Formula & Symmetry & Theory & Quadrupole coupling size (Ru) [MHz] & Highest NQR line (Ru) [MHz] \\
\hline
RuMnSr$_4$O$_8$ & P4/mmm & r2SCAN+U & 81.8 & 22.8 \\